First-principles data

amorphous MoO3 with 4.1 OH/nm² (model of the native oxide on Mo), reaction Mo(PhEt)2 → Mo(PhEt)* + PhEt (Mo(PhEt)2 = bis(ethylbenzene)molybdenum), 1.46 nm² slab cell, gas phase at 10 Pa; transition-state theory on r2SCAN+rVV10 (remark: this method missed its lab check on sticking probabilities; a lower path may exist; an upper limit; from a constrained structure, not a true saddle; one patch of a glass that a learned potential made; the final products' energy is unknown; the product isn't quite the equation's; with estimated vibrations); log10(r_net / s⁻¹) per site at 150 °C, competing reactions neglected -0.5; log10(r_net / s⁻¹) per site at 250 °C, competing reactions neglected 2.0; log10(r_net / s⁻¹) per site at 350 °C, competing reactions neglected 3.6; log10(r_net / s⁻¹) per site at 450 °C, competing reactions neglected 4.0
bare (110) face of tungsten, reaction [C4H9S]* + Al(iBu)3 → iBu* + [C4H9S]Al(iBu)2 (Al(iBu)3 = triisobutylaluminium) at a full inhibitor layer of butanethiol (bound by BuSH → C4H9S* + ½ H2; 6.1 per nm²), less one molecule per cell,, 1.48 nm² slab cell, gas phase at 10 Pa; transition-state theory on r2SCAN+rVV10 (remark: not checked against measurements; from a constrained structure, not a true saddle; the final products' energy is unknown; the reference layer relaxed to a lower form; with estimated vibrations); log10(r_net / s⁻¹) per site at 150 °C, competing reactions neglected -45.9; log10(r_net / s⁻¹) per site at 250 °C, competing reactions neglected -37.8; log10(r_net / s⁻¹) per site at 350 °C, competing reactions neglected -32.3
m-HfO2(-111) with surface hydroxyls present as bridging OH (2.3 nm⁻²) and terminal OH (2.3 nm⁻²), reaction [C6H6N]* + Ru(EtCp)2 → EtCp* + [C6H6N]Ru(EtCp) (Ru(EtCp)2 = bis(ethylcyclopentadienyl)ruthenium) at a full inhibitor layer of aniline (bound by aniline + OH* → C6H6N* + H2O; 4.6 per nm²), less one molecule per cell,, 1.31 nm² slab cell, gas phase at 10 Pa; transition-state theory on rev-vdW-DF2//r2SCAN+rVV10 (remark: not checked against measurements; from a constrained structure, not a true saddle; the final products' energy is unknown; with estimated vibrations); log10(r_net / s⁻¹) per site at 150 °C, competing reactions neglected -71.3; log10(r_net / s⁻¹) per site at 250 °C, competing reactions neglected -57.9; log10(r_net / s⁻¹) per site at 350 °C, competing reactions neglected -48.8
SiOCH, modeled as methylated amorphous SiO2 with 2.8 Si-CH3 and 1.4 OH per nm², reaction O-H* + Co(iPr-amd)2 → O-Co(iPr-amd)* + HiPr-amd (Co(iPr-amd)2 = bis(N,N'-diisopropylacetamidinato)cobalt), 1.45 nm² slab cell, gas phase at 10 Pa; transition-state theory on r2SCAN+rVV10 (remark: this method missed its lab check on sticking probabilities; one patch of a glass that a learned potential made; the slab may have a lower form); log10(r_net / s⁻¹) per site at 150 °C, competing reactions neglected 4.1; log10(r_net / s⁻¹) per site at 250 °C, competing reactions neglected 3.7; log10(r_net / s⁻¹) per site at 350 °C, competing reactions neglected 2.5; log10(r_net / s⁻¹) per site at 450 °C, competing reactions neglected 1.6
hydroxylated monoclinic ZrO2(-111) with 4.5 bridging OH nm⁻², reaction O-H* + Ru(C6H6)(chd) → O-Ru(chd)(C6H6·H)* (Ru(C6H6)(chd) = (benzene)(1,3-cyclohexadiene)ruthenium), 1.33 nm² slab cell, gas phase at 10 Pa; transition-state theory on optB88-vdW//r2SCAN+rVV10 (remark: r2SCAN+rVV10 missed its lab check on sticking probabilities; a higher saddle may lie on the way; a lower path may exist; the product can fall back, so it assumes a further step that takes 1 s; with estimated vibrations); log10(r_net / s⁻¹) per site at 150 °C, competing reactions neglected -15.7; log10(r_net / s⁻¹) per site at 250 °C, competing reactions neglected -15.4; log10(r_net / s⁻¹) per site at 350 °C, competing reactions neglected -15.4; log10(r_net / s⁻¹) per site at 450 °C, competing reactions neglected -15.4
bare Ru(0001), reaction Ru(tmm)(CO)3 → Ru(tmm)(CO)2* + CO* (Ru(tmm)(CO)3 = tricarbonyl(trimethylenemethane)ruthenium) at a full inhibitor layer of dichlorodimethylsilane (bound by SiMe2Cl2 → SiC2H5Cl2* + ½ H2; 2.5 per nm²), 1.57 nm² cell, gas at 10 Pa; transition-state theory on r2SCAN+rVV10 (remark: not checked against measurements; from a constrained structure, not a true saddle; the inhibitors move aside, over an unknown barrier; the top may be a constrained point on the way into the layer; the top may be too high; with estimated vibrations); log10(r_net / s⁻¹) per site at 150 °C, competing reactions neglected 4.2
OH- and H-passivated Si(100)-(2×1) with one of each on every dimer and the OH groups lined up on a single side of the row, reaction O-[C3H9Si]* + Hf(NMe2)4 → O-Hf(NMe2)3* + [C3H9Si]NMe2 (Hf(NMe2)4 = tetrakis(dimethylamido)hafnium) at a full inhibitor layer of (dimethylamino)trimethylsilane (bound by SiMe3(NMe2) + H* → SiC3H9* + C2H7N; 3.4 per nm²), 1.18 nm² slab cell, gas phase at 10 Pa; transition-state theory on rev-vdW-DF2//r2SCAN+rVV10 (remark: not checked against measurements; from a constrained structure, not a true saddle; the final products' energy is unknown; with estimated vibrations); log10(r_net / s⁻¹) per site at 150 °C, competing reactions neglected -53.6; log10(r_net / s⁻¹) per site at 250 °C, competing reactions neglected -44.4; log10(r_net / s⁻¹) per site at 350 °C, competing reactions neglected -38.1
clean (100)-oriented TiN surface, reaction [C2H3O2]* + Mo(CO)6 → [C2H3O2]Mo(CO)5* + CO at a full inhibitor layer of acetic acid (bound by AcOH → C2H3O2* + ½ H2; 5.6 per nm²), less one molecule per cell,, 1.78 nm² slab cell, gas phase at 10 Pa; transition-state theory on r2SCAN+rVV10 (remark: not checked against measurements; an upper limit; assumes that the by-product leaves freely; other bonds change too; the final products' energy is unknown; with estimated vibrations); log10(r_net / s⁻¹) per site at 150 °C, competing reactions neglected -8.9; log10(r_net / s⁻¹) per site at 250 °C, competing reactions neglected -7.7; log10(r_net / s⁻¹) per site at 350 °C, competing reactions neglected -6.9
amorphous Ta2O5 with 4.7 OH per nm², carrying the product of O-H* + Mo(C6H6)2 → O-Mo(C6H6)(C6H6·H)*, reaction Mo(C6H6)(C6H6·H)* + H2 → Mo(C6H6·H)(H2)* + C6H6 (with the co-reactant's H-H bond parted), 1.27 nm² cell, gas at 10 Pa; transition-state theory on optB88-vdW//r2SCAN+rVV10 (remark: not checked against measurements; a lower path may exist; from a constrained structure, not a true saddle; one patch of a glass that a learned potential made; the slab has a lower form; with estimated vibrations); log10(r_net / s⁻¹) per site at 150 °C, competing reactions neglected -7.5; log10(r_net / s⁻¹) per site at 250 °C, competing reactions neglected -5.2; log10(r_net / s⁻¹) per site at 350 °C, competing reactions neglected -3.7; log10(r_net / s⁻¹) per site at 450 °C, competing reactions neglected -2.6
w-CoO(0001) with a bridging OH density of 5.7 × 10¹⁴ cm⁻² (Co native oxide model), reaction [C4H9O3P]* + MoO2Cl2 → Cl* + [C4H9O3P]MoO2Cl* at a full inhibitor layer of butylphosphonic acid (bound by BuPO3H2 → PC4H10O3* + H*; 2.8 per nm²), less one molecule per cell,, 1.40 nm² slab cell, gas phase at 10 Pa; transition-state theory on rev-vdW-DF2//r2SCAN+rVV10 (remark: not checked against measurements; other bonds change too; the product can fall back, so it assumes a further step that takes 1 s; this method nearly closes the oxide's gap; with estimated vibrations); log10(r_net / s⁻¹) per site at 250 °C, competing reactions neglected -3.9; log10(r_net / s⁻¹) per site at 400 °C, competing reactions neglected -3.4; log10(r_net / s⁻¹) per site at 550 °C, competing reactions neglected -5.0
amorphous Si3N4 film surface with NH2 and NH site densities of 4.3 and 4.3 nm⁻², respectively, reaction [C8H17O3P]H* + HfCl4 → [C8H17O3P]HfCl3* + HCl at a full inhibitor layer of octylphosphonic acid (bound by OctPO3H2 + NH2* → PC8H18O3* + NH3; 4.3 per nm²), less one molecule per cell,, 1.16 nm² slab cell, gas phase at 10 Pa; transition-state theory on optB88-vdW//r2SCAN+rVV10 (remark: not checked against measurements; a chelated product may be lower; from a constrained structure, not a true saddle; its edge-sharing tetrahedra may be unusually reactive; one patch of a glass that a learned potential made; the reference layer relaxed to a lower form; the separated products may be too high; the slab has a lower form; the top may be a constrained point on the way into the layer; with estimated vibrations); log10(r_net / s⁻¹) per site at 150 °C, competing reactions neglected 1.2; log10(r_net / s⁻¹) per site at 250 °C, competing reactions neglected 0.8; log10(r_net / s⁻¹) per site at 350 °C, competing reactions neglected 0.6
bare (111) face of copper, reaction Ru(EtCp)2 → C14H17Ru* + H* (by C-H scission; Ru(EtCp)2 = bis(ethylcyclopentadienyl)ruthenium) at a full inhibitor layer of 1-hexene (bound by BuCHCH2 → C6H11* + ½ H2; 2.7 per nm²), less one molecule per cell,, 1.48 nm² slab cell, gas phase at 10 Pa; transition-state theory on r2SCAN+rVV10 (remark: not checked against measurements; an unconfirmed saddle; assumes that the H is carried off; with estimated vibrations); log10(r_net / s⁻¹) per site at 150 °C, competing reactions neglected 0.0; log10(r_net / s⁻¹) per site at 250 °C, competing reactions neglected 0.0; log10(r_net / s⁻¹) per site at 350 °C, competing reactions neglected -0.1
hydroxylated rutile SnO2(110), with 4.7 terminal OH and 4.7 bridging OH per nm², reaction O-H* + HfCl4 → O-HfCl3* + HCl at a full inhibitor layer of (dimethylamino)trimethylsilane (bound by SiMe3(NMe2) + H* → SiC3H9* + C2H7N; 2.3 per nm²), less one molecule per cell,, 1.29 nm² cell, gas at 10 Pa; transition-state theory on r2SCAN+rVV10 (remark: not checked against measurements; an unconfirmed saddle; sensitive to the slab's thickness; with estimated vibrations); log10(r_net / s⁻¹) per site at 150 °C, competing reactions neglected 3.1; log10(r_net / s⁻¹) per site at 250 °C, competing reactions neglected 4.1; log10(r_net / s⁻¹) per site at 350 °C, competing reactions neglected 4.1
bare Mo(110), reaction WCl5 → WCl4* + Cl*, 1.12 nm² cell, gas at 10 Pa; transition-state theory on r2SCAN+rVV10 (remark: this method missed its lab check on sticking probabilities; a lower path may exist; a structure isn't fully relaxed; with estimated vibrations); log10(r_net / s⁻¹) per site at 150 °C, competing reactions neglected 4.1; log10(r_net / s⁻¹) per site at 250 °C, competing reactions neglected 4.1; log10(r_net / s⁻¹) per site at 350 °C, competing reactions neglected 4.0; log10(r_net / s⁻¹) per site at 450 °C, competing reactions neglected 4.0